DFT results

When an unsupported 5-cation-layer HfO2 (111) slab cleaved from the monoclinic P21/c phase (HF adsorbed on both faces, 1 per 49 Å² on each) is calculated with r²SCAN+rVV10 (remark: not checked against measurements), the surface stress along the cell's 7.26 Å edge (positive if tensile) is 4.44 N/m, the surface stress perpendicular to the cell's 7.26 Å edge (positive if tensile) is 1.37 N/m and the magnitude of the shear surface stress along the cell's 7.26 Å edge is 0.89 N/m.